{"compound": "clean NiAl(110) surface", "system": "ordered monolayer of the alkyne C20H38 (R-C≡CH → RCC* + ½ H2, R = octadecyl), 1-molecule cell, 4.33 molecules/nm²", "method": "r2SCAN+rVV10 on rev-vdW-DF2 geometries", "remark": "this kind of calculation missed its lab check; such changes were mostly too negative", "Φ_coated − Φ_uncoated [eV]": -1.50}
{"compound": "adsorbate-free Nb(110) surface", "system": "ordered monolayer of the amine C8H19N (R-NH2 → RNH2*, R = octyl), 2-molecule cell, 3.72 molecules/nm²", "method": "BEEF-vdW on rev-vdW-DF2 geometries", "remark": "this kind of calculation missed its lab check; such changes were mostly too negative", "Φ_coated − Φ_uncoated [eV]": -2.31}
{"compound": "adsorbate-free Au(111) surface", "system": "ordered monolayer of the phosphonic acid C18H39O3P (R-PO(OH)2 → RPO3* + H2, R = octadecyl), 1-molecule cell, 3.43 molecules/nm²", "method": "optB88-vdW on rev-vdW-DF2 geometries", "remark": "this kind of calculation missed its lab check; such changes were mostly too negative; noisy by about 0.05 eV; without the herringbone reconstruction", "Φ_coated − Φ_uncoated [eV]": -0.02}
{"compound": "adsorbate-free Al(111) surface", "system": "ordered monolayer of the amine C18H39N (R-NH2 → RNH2*, R = octadecyl), 2-molecule cell, 4.15 molecules/nm²", "method": "optB88-vdW on rev-vdW-DF2 geometries", "remark": "this kind of calculation missed its lab check; such changes were mostly too negative; noisy by about 0.05 eV; a thicker slab binds a little more weakly; its size may be too small, as electrons may leak into the layer", "Φ_coated − Φ_uncoated [eV]": -2.51}
{"compound": "4H-SiC (0001) bearing a single OH on each uppermost Si atom", "system": "ordered monolayer of the silanetriol C6H8O3Si (O-H* + R-Si(OH)3 → O-Si(OH)2R* + H2O, R = phenyl), 2-molecule cell, 4.07 molecules/nm²", "method": "r2SCAN+rVV10 on rev-vdW-DF2 geometries", "remark": "this kind of calculation missed its lab check; on the hexagonally stacked one of this polytype's two terraces; such changes were mostly too negative; the silanes aren't cross-linked; the uncoated slab has two close forms, which differ in work function", "change in work function after coating, taken as the vacuum-level step with band bending neglected [eV]": -0.07}
{"compound": "adsorbate-free Ru(10-10) surface", "system": "ordered monolayer of the thiol C12H26S (R-SH → RS* + ½ H2, R = dodecyl), 1-molecule cell, 4.36 molecules/nm²", "method": "rev-vdW-DF2", "remark": "this kind of calculation missed its lab check; such changes were mostly too negative", "Φ_coated − Φ_uncoated [eV]": -1.10}
{"compound": "Si(111), with one OH on each top Si atom", "system": "ordered monolayer of the aminosilane C14H16F17NSi (O-H* + R-SiMe2(NMe2) → O-SiMe2R* + HNMe2, R = 1H,1H,2H,2H-perfluorodecyl), 3.13 molecules per nm², 2 per cell", "method": "optB88-vdW on rev-vdW-DF2 geometries", "remark": "this kind of calculation missed its lab check; such changes were mostly too negative", "change in work function after coating, taken as the vacuum-level step with band bending neglected [eV]": 0.74}
{"compound": "bare α-Al2O3(0001)", "system": "ordered monolayer of the phosphonic acid C7H9O3P (R-PO(OH)2 → RPO3H* + H*, R = benzyl, H* on a surface anion), 5.11 molecules per nm², 2 per cell", "method": "r2SCAN+rVV10 on rev-vdW-DF2 geometries", "remark": "this kind of calculation missed its lab check; such changes were mostly too negative; protons moved, so the layer isn't quite the equation's product; the molecules pull a cation off the surface, and may etch it", "change in work function after coating, taken as the vacuum-level step with band bending neglected [eV]": -0.68}
{"compound": "hydroxylated rutile SnO2(110), with 4.7 terminal OH and 4.7 bridging OH per nm²", "system": "ordered monolayer of the silanetriol C10H7F17O3Si (O-H* + R-Si(OH)3 → O-Si(OH)2R* + H2O, R = 1H,1H,2H,2H-perfluorodecyl), 1-molecule cell, 2.33 molecules/nm²", "method": "rev-vdW-DF2", "remark": "this kind of calculation missed its lab check; sensitive to the slab's thickness; such changes were mostly too negative; the silanes aren't cross-linked", "change in work function after coating, taken as the vacuum-level step with band bending neglected [eV]": 1.35}
{"compound": "clean RuAl(110) surface", "system": "ordered monolayer of the carboxylic acid C5H10O2 (R-COOH → RCOO* + ½ H2, R = butyl), 2-molecule cell, 3.19 molecules/nm²", "method": "optB88-vdW on rev-vdW-DF2 geometries", "remark": "this kind of calculation missed its lab check; r2SCAN+rVV10's magnetism here may be an artefact; such changes were mostly too negative; noisy by about 0.05 eV", "Φ_coated − Φ_uncoated [eV]": -1.13}
{"compound": "adsorbate-free θ-phase TaN(0001) with Ta as the top layer", "system": "ordered monolayer of the phosphonic acid C6H7O3P (R-PO(OH)2 → RPO3H* + ½ H2, R = phenyl), 2-molecule cell, 3.84 molecules/nm²", "method": "optB88-vdW on rev-vdW-DF2 geometries", "remark": "this kind of calculation missed its lab check; such changes were mostly too negative; noisy by about 0.05 eV; not every molecule is bonded to the surface; a ring has leant over, and binds through its carbons; a proton has passed between the heads, so the equation gives their average form", "Φ_coated − Φ_uncoated [eV]": -0.25}
{"compound": "uncovered (110) surface of TiO2 with the rutile structure", "system": "ordered monolayer of the thiol C6H5F9S (R-SH → RS* + H*, R = 1H,1H,2H,2H-perfluorohexyl, H* on a surface anion), 1-molecule cell, 2.61 molecules/nm²", "method": "r2SCAN+rVV10 on rev-vdW-DF2 geometries", "remark": "this kind of calculation missed its lab check; sensitive to the slab's thickness; such changes were mostly too negative", "change in work function after coating, taken as the vacuum-level step with band bending neglected [eV]": 0.22}
{"compound": "adsorbate-free Ta(110) surface", "system": "ordered monolayer of the thiol C18H38S (R-SH → RS* + ½ H2, R = octadecyl), 2-molecule cell, 5.21 molecules/nm²", "method": "r2SCAN+rVV10 on rev-vdW-DF2 geometries", "remark": "this kind of calculation missed its lab check; such changes were mostly too negative", "Φ_coated − Φ_uncoated [eV]": -2.78}
{"compound": "hydroxylated wurtzite ZnO(0001), with 5.6 bridging OH per nm²", "system": "ordered monolayer of the silanetriol C10H7F17O3Si (O-H* + R-Si(OH)3 → O-Si(OH)2R* + H2O, R = 1H,1H,2H,2H-perfluorodecyl), 2-molecule cell, 2.22 molecules/nm²", "method": "optB88-vdW on rev-vdW-DF2 geometries", "remark": "this kind of calculation missed its lab check; the polar slab has an unscreened field; such changes were mostly too negative; the silanes aren't cross-linked; protons moved, so the layer isn't quite the equation's product; includes a rearrangement of the surface", "change in work function after coating, taken as the vacuum-level step with band bending neglected [eV]": 2.47}
{"compound": "bare β-Ga2O3(010)", "system": "ordered monolayer of the thiol C12H26S (R-SH → RS* + H*, R = dodecyl, H* on a surface anion), 2-molecule cell, 2.91 molecules/nm²", "method": "r2SCAN+rVV10 on rev-vdW-DF2 geometries", "remark": "this kind of calculation missed its lab check; such changes were mostly too negative", "change in work function after coating, taken as the vacuum-level step with band bending neglected [eV]": -1.22}
{"compound": "adsorbate-free Cu(100) surface", "system": "ordered monolayer of the alcohol C18H38O (R-OH → RO* + ½ H2, R = octadecyl), 2-molecule cell, 4.51 molecules/nm²", "method": "r2SCAN+rVV10 on rev-vdW-DF2 geometries", "remark": "this kind of calculation missed its lab check; such changes were mostly too negative", "Φ_coated − Φ_uncoated [eV]": -1.52}
{"compound": "clean GaN(10-10) surface", "system": "ordered monolayer of the alcohol C4H10O (R-OH → RO* + H*, R = butyl, H* on a surface anion), 1-molecule cell, 3.04 molecules/nm²", "method": "BEEF-vdW on rev-vdW-DF2 geometries", "remark": "this kind of calculation missed its lab check; such changes were mostly too negative", "change in work function after coating, taken as the vacuum-level step with band bending neglected [eV]": -0.23}
{"compound": "adsorbate-free Rh(111) surface", "system": "ordered monolayer of the thiol C11H24OS (R-SH → RS* + ½ H2, R = 11-hydroxyundecyl), 2-molecule cell, 4.6 molecules/nm²", "method": "BEEF-vdW on rev-vdW-DF2 geometries", "remark": "this kind of calculation missed its lab check; such changes were mostly too negative", "Φ_coated − Φ_uncoated [eV]": -2.12}
{"compound": "adsorbate-free Pt(111) surface", "system": "ordered monolayer of the alcohol C8H18O (R-OH → RO* + ½ H2, R = octyl), 1-molecule cell, 3.75 molecules/nm²", "method": "BEEF-vdW on rev-vdW-DF2 geometries", "remark": "this kind of calculation missed its lab check; such changes were mostly too negative", "Φ_coated − Φ_uncoated [eV]": -0.91}
{"compound": "bare Pd(111)", "system": "ordered monolayer of the thiol C10H5F17S (R-SH → RS* + ½ H2, R = 1H,1H,2H,2H-perfluorodecyl), 3.05 molecules per nm², 1 per cell", "method": "rev-vdW-DF2", "remark": "this kind of calculation missed its lab check; r2SCAN+rVV10's magnetism here may be an artefact; such changes were mostly too negative", "Φ_coated − Φ_uncoated [eV]": 0.05}
{"compound": "bare monoclinic ZrO2(001) substrate", "system": "ordered monolayer of the amine C10H6F17N (R-NH2 → RNH2*, R = 1H,1H,2H,2H-perfluorodecyl), 2-molecule cell, 2.48 molecules/nm²", "method": "r2SCAN+rVV10 on rev-vdW-DF2 geometries", "remark": "this kind of calculation missed its lab check; such changes were mostly too negative; the surface may rebuild to a lower form; includes a rearrangement of the surface", "change in work function after coating, taken as the vacuum-level step with band bending neglected [eV]": -0.78}
{"compound": "bare tetragonal SrTiO3(001), TiO2-ended", "system": "ordered monolayer of the amine C10H6F17N (R-NH2 → RNH2*, R = 1H,1H,2H,2H-perfluorodecyl), 1-molecule cell, 1.65 molecules/nm²", "method": "rev-vdW-DF2", "remark": "this kind of calculation missed its lab check; such changes were mostly too negative", "change in work function after coating, taken as the vacuum-level step with band bending neglected [eV]": -1.05}
{"compound": "bare ZrN(100)", "system": "ordered monolayer of the carboxylic acid C7H6O2 (R-COOH → RCOO* + ½ H2, R = phenyl), 4.77 molecules per nm², 2 per cell", "method": "r2SCAN+rVV10 on rev-vdW-DF2 geometries", "remark": "this kind of calculation missed its lab check; such changes were mostly too negative", "Φ_coated − Φ_uncoated [eV]": -0.13}
{"compound": "bare Ti(0001)", "system": "ordered monolayer of the amine C8H19N (R-NH2 → RNH2*, R = octyl), 5.39 molecules per nm², 2 per cell", "method": "optB88-vdW on rev-vdW-DF2 geometries", "remark": "this kind of calculation missed its lab check; r2SCAN+rVV10's magnetism here may be an artefact; such changes were mostly too negative; noisy by about 0.05 eV; without spin, though the layer may be magnetic; its size may be too small, as electrons may leak into the layer", "Φ_coated − Φ_uncoated [eV]": -2.92}
{"compound": "clean AlN(10-10) surface", "system": "ordered monolayer of the sulfonic acid C18H38O3S (R-SO3H → RSO3* + H*, R = octadecyl, H* on a surface anion), 2-molecule cell, 4.32 molecules/nm²", "method": "rev-vdW-DF2", "remark": "this kind of calculation missed its lab check; such changes were mostly too negative", "change in work function after coating, taken as the vacuum-level step with band bending neglected [eV]": -0.74}
{"compound": "clean TiC(100) surface", "system": "ordered monolayer of the thiol C6H6S (R-SH → RS* + ½ H2, R = phenyl), 1-molecule cell, 3.57 molecules/nm²", "method": "optB88-vdW on rev-vdW-DF2 geometries", "remark": "this kind of calculation missed its lab check; such changes were mostly too negative; noisy by about 0.05 eV", "Φ_coated − Φ_uncoated [eV]": -1.59}
{"compound": "adsorbate-free Ag(111) surface", "system": "ordered monolayer of the carboxylic acid C3H6O2 (R-COOH → RCOO* + ½ H2, R = ethyl), 2-molecule cell, 3.97 molecules/nm²", "method": "optB88-vdW on rev-vdW-DF2 geometries", "remark": "this kind of calculation missed its lab check; such changes were mostly too negative; noisy by about 0.05 eV", "Φ_coated − Φ_uncoated [eV]": -0.44}
{"compound": "bare β-Mo2N(001)", "system": "ordered monolayer of the thiol C18H38S (R-SH → RS* + ½ H2, R = octadecyl), 1-molecule cell, 5.54 molecules/nm²", "method": "optB88-vdW on rev-vdW-DF2 geometries", "remark": "this kind of calculation missed its lab check; r2SCAN+rVV10's magnetism here may be an artefact; such changes were mostly too negative; noisy by about 0.05 eV", "Φ_coated − Φ_uncoated [eV]": -0.67}